crystal; space group; functional; remark; energy of mixing from TiN and CrN in the Fm-3m structure [meV/atom]
TiCrN2 (titanium chromium nitride); P4/mmm, no. 123; PBEsol+SOC; doubtful: it includes the strain energy of another functional's geometry; -49.09